First-principles data

crystal	space group	case	method	remark	result
MgLaRhSi2	I-4m2	Zn substituting for Si, 1 in 10	DFT (r2SCAN)	-	a-axis lattice constant 4.170 Å; unit-cell parameter c 10.92 Å; avg. dopant–NN distance (5 neighbors) 2.612 Å; volumetric strain based on volume per atom 0.687 %
Ta5CdSe12	Cm	middle pair	rVV10	-	density of electronic states g(E) within roughly 0.4 eV on either side of the Fermi level 0.533 states/eV per atom
Nb3Si2	#127	-	DFT-LDA	-	density of electronic states g(E) within roughly 0.4 eV on either side of the Fermi level 0.606 states/eV per atom
A15 Nb3Pt	#223	Cu_{Pt}, 1/8 substitution	DFT (r2SCAN)	-	density of electronic states g(E) within roughly 0.4 eV on either side of the Fermi level 1.007 states/eV per atom
Nb8V2Mo	-	film, in (100) orientation,, thickness ≈ 8 Å, indices referred to the ordered cell, Ta substituted for the outermost V	DFT (r2SCAN)	-	workfunction 3.8 eV
Hf2MnIr (110) surface	#123	9.0 Å thick film	DFT (PBEsol)	-	surface formation energy 2.3 J m⁻²
GaAlBP3	#156	neutral Al_{B}, pure-element reservoirs, 54-atom supercell	DFT-LDA	-	defect formation enthalpy ΔH_f -1.8 eV
Ba2PdSe	#166	-	DFT (PBEsol)	-	C13 26.56 GPa; C33 54.45 GPa; C44 23.83 GPa; Hill-averaged Poisson ratio 0.283; polycrystalline longitudinal sound velocity 3.237 km s⁻¹; transverse wave speed c_T in a polycrystalline solid 1.781 km s⁻¹
Fe5Co	#123	Ni_{Co}, 1/4 substitution	DFT (PBEsol)	-	density of electronic states g(E) within roughly 0.4 eV on either side of the Fermi level 0.838 states/eV per atom; spin polarisation near the Fermi level -1.66 %; net spin magnetization integrated over the cell 54.54 μ_B; maximum atom-resolved spin moment 2.616 μ_B
CsHg2GaSe4	-	film, in (001) orientation,, ~9 Å thick, indexed on the ordered crystal's axes	hybrid DFT (HSE06)	-	EA 3.5 eV
full-Heusler FeCo2Ga	-	-	PBEsol+DMFT	-	maximum PM-phase persistent d-shell moment 2.600 μ_B; maximum instantaneous local moment of a d shell 2.800 μ_B
SnPtS2Te2	P3m1	-	r²SCAN+rVV10	doubtful: it includes the strain energy of another functional's geometry	heat of formation -0.5 eV atom⁻¹
NaMgSb	P4/nmm	(001) surface, 7.6 Å film	DFT (r2SCAN)	-	average distance from each atom to its closest neighbor 3.068 Å; geometric slab thickness excluding atomic radii 5.153 Å; shortest interatomic distance 2.910 Å
Pt3Ni3Ge4	#38	neutral V_{Ge} (next to 4 Ni and 4 Pt), pure-element reservoirs, 30-atom supercell	PET-OMat-S (machine-learned potential)	-	defect formation enthalpy ΔH_f 1.7 eV
BaCuSn2	#63	-	vdW-DF-C09	-	density of electronic states g(E) within roughly 0.2 eV on either side of the Fermi level 0.423 states/eV per atom
HfSiC2	#115	-	DFT (r2SCAN)	-	calculated gap between the highest occupied and lowest unoccupied levels 0.000 eV
La6P3As2Bi	#12	-	DFT (r2SCAN)	-	calculated gap between the highest occupied and lowest unoccupied levels 0.000 eV
RuRh4Pt7	#164	-	DFT (PBEsol)	-	bulk modulus B 295 GPa
Ta4MoVC6	#12	-	hybrid DFT (HSE06)	-	density of electronic states g(E) within roughly 0.4 eV on either side of the Fermi level 0.335 states/eV per atom
Ga2B4As3Sb3	#156	neutral V_{As} (next to 1 B), periodic cell with 36 atoms	hybrid DFT (HSE06)	doubtful	net spin magnetization integrated over the cell 1 μ_B
Al2S3	#167	-	rSCAN	-	mean atomic volume 17 A^3/atom
AgCu2PS4	#31	Pd_{Cu}, 25% Pd-doped	M06-SX	doubtful	calculated largest energy gap near the Fermi level 1.449 eV
HfTi2N2	#71	-	DFT (PBEsol)	-	calculated E_gap 0.0 eV
Zr3MoRu2Si3	#38	-	DFT (PBEsol)	-	density of electronic states g(E) within roughly 0.4 eV on either side of the Fermi level 0.388 states/eV per atom
Ba6RhPd2Au	R3	Pt substituting for Rh, 1 in 4	TM	doubtful: it includes the strain energy of another functional's geometry	substitutional energy -1.0 eV
Ta2W2Mo	#166	-	EAM (force field)	-	lowest optical phonon frequency at Γ (imaginary shown as negative) 127.1 cm⁻¹
Au2CuSnTe4	I-42m	neutral H interstitial, 32-atom cell, from the pure elements	OFR2	doubtful: it includes the strain energy of another functional's geometry	defect formation enthalpy ΔH_f 0.6 eV
HfTiFeIr	F-43m	-	DFT (PBEsol)	-	bulk modulus B 204 GPa
cubic ZrN	-	C_{N}, 1/16 substitution	DFT-LDA	doubtful: it includes the strain energy of another functional's geometry	substitutional energy 2.6 eV
PtAu2	#139	Fe_{Pt}, 1/9 substitution	BLYP	doubtful: it includes the strain energy of another functional's geometry	substitutional energy -0.1 eV
Ti3AuC	#221	Si_{C}, 1/8 substitution	MS-B86bl	-	density of electronic states g(E) within roughly 0.4 eV on either side of the Fermi level 0.705 states/eV per atom
Ti4AuInC2	P-6m2	Al substituting for In, 1 in 4	hybrid DFT (HSE06)	-	density of electronic states g(E) within roughly 0.4 eV on either side of the Fermi level 0.435 states/eV per atom